DFT results

* monoclinic HfO2 (P21/c), interstitial O, net spin 0 μB at charge 0 and 1 μB at charge -1: HISS (remark: a lower electronic state was found; one charge is never the lowest (negative U); one vibration describes it poorly; from an extrapolated curve; such barriers missed their lab check, and real ones can be far lower) E_b (Marcus), electron capture, q = 0 0.04 eV
* low quartz (SiO₂), Si vacancy (V_Si), net spin 0 μB at charge 0 and 1 μB at charge -1, in a metastable form at charge 0: r2SCAN (remark: may be a broken-symmetry spin state; one charge is never the lowest (negative U); such barriers missed their lab check, and real ones can be far lower) E_b (Marcus), electron capture, q = 0 1.67 eV, Marcus activation energy for hole capture by the defect in charge state -1 0.19 eV
* Si-I, substitutional Pt dopant (Pt_Si), net spin 0 μB at charge +2 and 1 μB at charge +1: HISS (remark: such barriers missed their lab check, and real ones can be far lower) E_b (Marcus), electron capture, q = +2 2.25 eV, height of the crossing point above the initial-state minimum in the configuration coordinate diagram, hole capture at q = +1 0.01 eV, Marcus activation energy for hole capture by the defect in charge state +1 0.01 eV
* beta-Si3N4 (P63/m), Cd on Si's site, net spin 2 μB at charge 0 and 1 μB at charge -1: HISS (remark: the spin is unsure; such barriers missed their lab check, and real ones can be far lower) Marcus activation energy for hole capture by the defect in charge state -1 0.02 eV
* 4H-SiC (P63mc), vacancy of Si, on the quasi-cubic site of Si, net spin 3 μB at charge -1 and 2 μB at charge -2, in a metastable form at charge -1: HISS (remark: the carrier changes its orbital on the way; such barriers missed their lab check, and real ones can be far lower) E_b (Marcus), electron capture, q = -1 0.16 eV
* wurtzite AlN, vacancy-Y pair (V_Al–Y_Al), net spin 2 μB at charge -1 and 1 μB at charge -2, in a metastable form at charge -1: DD-r2SCAN (remark: the carrier changes its orbital on the way; such barriers missed their lab check, and real ones can be far lower) Marcus activation energy for hole capture by the defect in charge state -2 1.10 eV
* InGaZnO₄ (P2/m), Re atom occupying a Ga lattice site (Re_Ga), with its cations ordered, net spin 0 μB at charge +4 and 1 μB at charge +3: HISS (remark: an unsure charge correction; the carrier changes its orbital on the way; such barriers missed their lab check, and real ones can be far lower) E_b (Marcus), electron capture, q = +4 0.92 eV, height of the crossing point above the initial-state minimum in the configuration coordinate diagram, hole capture at q = +3 0.01 eV, Marcus activation energy for hole capture by the defect in charge state +3 0.01 eV
* wurtzite GaN, Ga vacancy (V_Ga), net spin 3 μB at charge 0 and 2 μB at charge -1: HISS (remark: the spin is unsure; such barriers missed their lab check, and real ones can be far lower) E_b (Marcus), electron capture, q = 0 0.83 eV, Marcus activation energy for hole capture by the defect in charge state -1 0.47 eV